* TiB2 (P6/mmm), tungsten diffusing by the vacancy mechanism, on Ti's site, paired with a vacancy of Ti: RPBE on r2SCAN geometries (remark: the same calculation in r2SCAN missed its lab check; may not be converged with the cell's size) diffusion activation energy at constant vacancy concentration 6.90 eV
* MoC (P-6m2), Co migration by the vacancy mechanism, on C's site, paired with a vacancy of C: optB86b-vdW on r2SCAN geometries (remark: the same calculation in r2SCAN missed its lab check) diffusion activation energy at constant vacancy concentration 1.68 eV
* Ti2CN (I41/amd), diffusion of titanium-site ruthenium via titanium vacancies, an ordered alloy: optB86b-vdW on r2SCAN geometries (remark: the same calculation in r2SCAN missed its lab check) diffusion activation energy at constant vacancy concentration 3.87 eV
* NbC (Fm-3m), ruthenium diffusing by the vacancy mechanism, on Nb's site, paired with a vacancy of Nb: RPBE on r2SCAN geometries (remark: the same calculation in r2SCAN missed its lab check; the ideal crystal is unstable in this method) diffusion activation energy at constant vacancy concentration 3.92 eV
* RuAl (Pm-3m), Cu migration by the vacancy mechanism, on Ru's site, paired with a vacancy of Ru: r²SCAN (remark: this method missed its lab check; an upper bound) diffusion activation energy at constant vacancy concentration 2.15 eV
* Nb4N3 (I4/mmm), tungsten diffusing by the vacancy mechanism, on Nb's site, paired with a vacancy of Nb: RPBE on r2SCAN geometries (remark: the same calculation in r2SCAN missed its lab check) diffusion activation energy at constant vacancy concentration 3.45 eV
* TiSi2 (Fddd), palladium diffusing by the vacancy mechanism, on Si's site, paired with a vacancy of Si, axes a < b < c: PBEsol on r2SCAN geometries (remark: the same calculation in r2SCAN missed its lab check; an upper bound) diffusion activation energy at constant vacancy concentration 0.39 eV
* HfN (Fm-3m), sodium diffusing by the vacancy mechanism, on Hf's site, paired with a vacancy of Hf: r²SCAN (remark: this method missed its lab check) diffusion activation energy at constant vacancy concentration 4.19 eV
* NiAl (Pm-3m), Li migration by the vacancy mechanism, on Al's site, paired with a vacancy of Al: optB86b-vdW on r2SCAN geometries (remark: the same calculation in r2SCAN missed its lab check; an upper bound) diffusion activation energy at constant vacancy concentration 1.90 eV
* Ti2N (P42/mnm), germanium diffusing by the vacancy mechanism, on Ti's site, paired with a vacancy of Ti: RPBE on r2SCAN geometries (remark: the same calculation in r2SCAN missed its lab check) diffusion activation energy at constant vacancy concentration 1.37 eV
* WC (P-6m2), copper diffusing by the vacancy mechanism, on W's site, paired with a vacancy of W: r²SCAN (remark: this method missed its lab check) diffusion activation energy at constant vacancy concentration 2.60 eV
* Al3Sc (Pm-3m), Co migration by the vacancy mechanism, on Al's site, paired with a vacancy of Al: RPBE on r2SCAN geometries (remark: the same calculation in r2SCAN missed its lab check) diffusion activation energy at constant vacancy concentration 1.38 eV
* Ta2AlC (P63/mmc), copper diffusing by the vacancy mechanism, on Al's site, paired with a vacancy of Al: optB86b-vdW on r2SCAN geometries (remark: the same calculation in r2SCAN missed its lab check) diffusion activation energy at constant vacancy concentration 0.79 eV
* Ta4N3 (I4/mmm), diffusion of tantalum-site molybdenum via tantalum vacancies, an ordered alloy: RPBE on r2SCAN geometries (remark: the same calculation in r2SCAN missed its lab check) diffusion activation energy at constant vacancy concentration 4.28 eV
* TaN (P-6m2), Ni migration by the vacancy mechanism, on Ta's site, paired with a vacancy of Ta: RPBE on r2SCAN geometries (remark: the same calculation in r2SCAN missed its lab check; a lower path may be missing) diffusion activation energy at constant vacancy concentration 2.32 eV
* TaB2 (P6/mmm), Al migration by the vacancy mechanism, on Ta's site, paired with a vacancy of Ta: PBEsol on r2SCAN geometries (remark: the same calculation in r2SCAN missed its lab check) diffusion activation energy at constant vacancy concentration 5.46 eV